Task: estimate the transition-state theory on rev-vdW-DF2//r2SCAN+rVV10 result for the reaction C3H7Cl2Si* + H* → C3H8 + Cl2Si* at a full inhibitor layer of trichloro(propyl)silane (bound by Si(nPr)Cl3 + H* → SiC3H7Cl2* + HCl; 2.7 per nm²) on non-crystalline Al₂O₃ with 7.2 surface OH groups per square nanometer (lateral cell area: 1.11 nm²) (remark: r2SCAN+rVV10 missed its lab check on layers' densities and losses; a lower path may exist; one patch of a glass that a learned potential made; the loss may only thin the layer; the saddle may be that of another motion; the slab has a lower form; with estimated vibrations).
Answer: log10 of the net rate per site in s⁻¹, ignoring competing reactions (150 °C) -13.8, log10 of the net rate per site in s⁻¹, ignoring competing reactions (250 °C) -8.8, log10 of the net rate per site in s⁻¹, ignoring competing reactions (350 °C) -5.4 and log10 of the net rate per site in s⁻¹, ignoring competing reactions (450 °C) -2.9

Task: estimate the transition-state theory on r2SCAN+rVV10 result for the reaction IiPr → C9H15N2* + H* (by C-H scission, with the H going to the surface's N; IiPr = 1,3-diisopropylimidazol-2-ylidene) on clean TiN (100) facet (1.16 nm² supercell, gas pressure 10 Pa) (remark: this method missed its lab check on sticking probabilities; crowded by its periodic images; the product can fall back, so it assumes a further step that takes 1 s; with estimated vibrations).
Answer: log10 of the net rate per site in s⁻¹, ignoring competing reactions (150 °C) -9.6, log10 of the net rate per site in s⁻¹, ignoring competing reactions (250 °C) -8.0, log10 of the net rate per site in s⁻¹, ignoring competing reactions (350 °C) -7.1 and log10 of the net rate per site in s⁻¹, ignoring competing reactions (450 °C) -7.8

Task: estimate the transition-state theory on optB88-vdW//r2SCAN+rVV10 result for the reaction HfCp(NMe2)3 → Hf(C5H5)(NMe2)2* + NMe2* (HfCp(NMe2)3 = (cyclopentadienyl)tris(dimethylamido)hafnium) at a full inhibitor layer of CF3COOH (bound by CF3COOH → C2O2F3* + ½ H2; 6.3 per nm²) on bare Ru(0001) (1.57 nm² cell, gas at 10 Pa) (remark: not checked against measurements; a surface atom is drawn up, over an unknown barrier; from a constrained structure, not a true saddle; its electronic state is in doubt; the adsorbed precursor is ionized, so this holds only at about one per cell; the final products' energy is unknown; the top may be a constrained point on the way into the layer; with estimated vibrations).
Answer: log10 of the net rate per site in s⁻¹, ignoring competing reactions (150 °C) -69.2, log10 of the net rate per site in s⁻¹, ignoring competing reactions (250 °C) -57.3 and log10 of the net rate per site in s⁻¹, ignoring competing reactions (350 °C) -49.2

Q: What does transition-state theory on optB88-vdW//r2SCAN+rVV10 give for the reaction N-H* + HfCl4 → N-HfCl3* + HCl on (101) face of α-cristobalite (SiO₂) bearing 4.9 NH₂ groups per square nanometer (1.63 nm² supercell, gas pressure 10 Pa) (remark: r2SCAN+rVV10 missed its lab check on sticking probabilities; the slab has a lower form; the surface is metastable, as it has a lower form)?
A: The log10 of the net rate per site in s⁻¹, ignoring competing reactions (150 °C) is -1.2, the log10 of the net rate per site in s⁻¹, ignoring competing reactions (250 °C) is 1.2, the log10 of the net rate per site in s⁻¹, ignoring competing reactions (350 °C) is 2.0 and the log10 of the net rate per site in s⁻¹, ignoring competing reactions (450 °C) is 1.5.

Task: estimate the transition-state theory on optB88-vdW//r2SCAN+rVV10 result for the reaction BuNH2 → C4H11N* (in which the surface's N-Si bond parts; BuNH2 = butylamine) on NH₂/NH-terminated amorphous Si₃N₄ (4.3 NH₂/nm², 4.3 NH/nm²) (1.16 nm² supercell, gas pressure 10 Pa) (remark: r2SCAN+rVV10 missed its lab check on sticking probabilities; its edge-sharing tetrahedra may be unusually reactive; one patch of a glass that a learned potential made; other bonds change too; the product can fall back, so it assumes a further step that takes 1 s; the slab has a lower form).
Answer: log10 of the net rate per site in s⁻¹, ignoring competing reactions (150 °C) -2.9, log10 of the net rate per site in s⁻¹, ignoring competing reactions (250 °C) -2.5, log10 of the net rate per site in s⁻¹, ignoring competing reactions (350 °C) -3.2 and log10 of the net rate per site in s⁻¹, ignoring competing reactions (450 °C) -4.7

Task: estimate the transition-state theory on optB88-vdW//r2SCAN+rVV10 result for the reaction Si-H* + aniline → Si-NHPh* + H2 on dimerized Si(100)-(2×1) slab bearing one OH per dimer along one side of the row and one H per dimer along the other (1.18 nm² supercell, gas pressure 10 Pa) (remark: r2SCAN+rVV10 missed its lab check on sticking probabilities; with estimated vibrations).
Answer: log10 of the net rate per site in s⁻¹, ignoring competing reactions (150 °C) -12.2, log10 of the net rate per site in s⁻¹, ignoring competing reactions (250 °C) -10.0, log10 of the net rate per site in s⁻¹, ignoring competing reactions (350 °C) -8.5 and log10 of the net rate per site in s⁻¹, ignoring competing reactions (450 °C) -7.4

Task: estimate the transition-state theory on r2SCAN+rVV10 result for the reaction Ti(NMe2)4 → Ti(NMe2)3* + NMe2* (Ti(NMe2)4 = tetrakis(dimethylamido)titanium) on Mo (110), bare (1.12 nm² supercell, gas pressure 10 Pa) (remark: this method missed its lab check on sticking probabilities; the product can fall back, so it assumes a further step that takes 1 s; with estimated vibrations).
Answer: log10 of the net rate per site in s⁻¹, ignoring competing reactions (150 °C) -3.8, log10 of the net rate per site in s⁻¹, ignoring competing reactions (250 °C) -3.2, log10 of the net rate per site in s⁻¹, ignoring competing reactions (350 °C) -2.7 and log10 of the net rate per site in s⁻¹, ignoring competing reactions (450 °C) -2.4

Q: What does transition-state theory on ωB97M-V//r2SCAN+rVV10 give for the reaction Ru(tmm)(CO)3 → Ru(tmm)(CO)2* + CO (Ru(tmm)(CO)3 = tricarbonyl(trimethylenemethane)ruthenium) at a full inhibitor layer of bis(dimethylamino)dimethylsilane (bound by SiMe2(NMe2)2 + H* → SiC4H12N* + C2H7N; 2.3 per nm²) on m-ZrO₂(-111) hydroxylated with 4.5 bridging OH nm⁻² (1.33 nm² supercell, gas pressure 10 Pa) (remark: not checked against measurements; from a constrained structure, not a true saddle; the final products' energy is unknown; the reference layer relaxed to a lower form; with estimated vibrations)?
A: The log10 of the net rate per site in s⁻¹, ignoring competing reactions (150 °C) is -67.9, the log10 of the net rate per site in s⁻¹, ignoring competing reactions (250 °C) is -55.1 and the log10 of the net rate per site in s⁻¹, ignoring competing reactions (350 °C) is -46.3.

Task: estimate the transition-state theory on optB88-vdW//r2SCAN+rVV10 result for the reaction Hf(NMe2)4 → C8H23HfN4* + H* (by C-H scission; Hf(NMe2)4 = tetrakis(dimethylamido)hafnium) at a full inhibitor layer of pyridine (bound by pyridine → C5H4N* + H*; 3.8 per nm²), less one molecule per cell, on bare C54-TiSi2(001) (1.57 nm² cell, gas at 10 Pa) (remark: not checked against measurements; assumes that the H is carried off; from a constrained structure, not a true saddle; its electronic state is in doubt; the slab has a lower form; with estimated vibrations).
Answer: log10 of the net rate per site in s⁻¹, ignoring competing reactions (150 °C) -15.5, log10 of the net rate per site in s⁻¹, ignoring competing reactions (250 °C) -13.9 and log10 of the net rate per site in s⁻¹, ignoring competing reactions (350 °C) -12.8

Q: What does transition-state theory on rev-vdW-DF2//r2SCAN+rVV10 give for the reaction Hf(NEtMe)4 → Hf(NEtMe)3* + NEtMe* (Hf(NEtMe)4 = tetrakis(ethylmethylamido)hafnium) at a full inhibitor layer of butanal (bound by butanal → C4H7O* + ½ H2; 4.0 per nm²), less one molecule per cell, on bare W(110) (1.48 nm² cell, gas at 10 Pa) (remark: not checked against measurements; from a constrained structure, not a true saddle; the final products' energy is unknown; with estimated vibrations)?
A: The log10 of the net rate per site in s⁻¹, ignoring competing reactions (150 °C) is -40.0, the log10 of the net rate per site in s⁻¹, ignoring competing reactions (250 °C) is -33.7 and the log10 of the net rate per site in s⁻¹, ignoring competing reactions (350 °C) is -29.4.

Task: estimate the transition-state theory on rev-vdW-DF2//r2SCAN+rVV10 result for the reaction MoO2Cl2 → MoOCl2* + O* at a full inhibitor layer of acetylacetone (enol) (bound by Hacac → C5H7O2* + ½ H2; 2.7 per nm²) on Co (0001), bare (1.47 nm² supercell, gas pressure 10 Pa) (remark: not checked against measurements; from a constrained structure, not a true saddle; the adsorbed precursor is ionized, so this holds only at about one per cell; the inhibitors move aside, over an unknown barrier; the product can fall back, so it assumes a further step that takes 1 s; the top may be a constrained point on the way into the layer; with estimated vibrations).
Answer: log10 of the net rate per site in s⁻¹, ignoring competing reactions (250 °C) -9.4, log10 of the net rate per site in s⁻¹, ignoring competing reactions (400 °C) -10.3 and log10 of the net rate per site in s⁻¹, ignoring competing reactions (550 °C) -10.8

Q: What does transition-state theory on r2SCAN+rVV10 give for the reaction SiMe2(NMe2)2 → SiMe2(NMe2)* + NMe2* (SiMe2(NMe2)2 = bis(dimethylamino)dimethylsilane) on non-crystalline HfO₂ with 6.7 surface OH groups per square nanometer (1.19 nm² supercell, gas pressure 10 Pa) (remark: this method missed its lab check on sticking probabilities; one patch of a glass that a learned potential made; other bonds change too; the product can fall back, so it assumes a further step that takes 1 s; with estimated vibrations)?
A: The log10 of the net rate per site in s⁻¹, ignoring competing reactions (150 °C) is -8.6, the log10 of the net rate per site in s⁻¹, ignoring competing reactions (250 °C) is -10.3, the log10 of the net rate per site in s⁻¹, ignoring competing reactions (350 °C) is -11.6 and the log10 of the net rate per site in s⁻¹, ignoring competing reactions (450 °C) is -12.4.

Task: estimate the transition-state theory on rev-vdW-DF2//r2SCAN+rVV10 result for the reaction O-H* + Ru(EtCp)2 → O-Ru(EtCp)* + EtCpH (Ru(EtCp)2 = bis(ethylcyclopentadienyl)ruthenium) at a full inhibitor layer of butanethiol (bound by BuSH + OH* → C4H9S* + H2O; 5.2 per nm²), less one molecule per cell, on non-crystalline InGaZnO₄ with 6.9 surface OH groups per square nanometer (1.16 nm² supercell, gas pressure 10 Pa) (remark: not checked against measurements; a higher saddle may lie on the way; a lower path may exist; a spectator ligand has slipped on or left its metal; one patch of a glass that a learned potential made; the reference layer relaxed to a lower form; the slab has a lower form; with estimated vibrations).
Answer: log10 of the net rate per site in s⁻¹, ignoring competing reactions (150 °C) -43.8, log10 of the net rate per site in s⁻¹, ignoring competing reactions (250 °C) -35.7 and log10 of the net rate per site in s⁻¹, ignoring competing reactions (350 °C) -30.3